Computed values

According to LAK on r2SCAN geometries, an O atom (bonded to 2 In and 1 Ga; 3.92 Å from the defect) at an O vacancy holding two H (charge 0; as two H on metals; the missing O was bonded to 3 In and 1 Zn; nearest metals In at 1.8 Å, Zn at 2.0 Å, In at 2.2 Å, In at 2.6 Å and Ga at 3.5 Å) in amorphous InGaZnO4 (remark: such values missed their lab check; a learned potential made the glass; includes a lasting rearrangement of the glass) has a ¹⁷O quadrupole coupling C_Q (eQV_zz/h) of 5.34 MHz.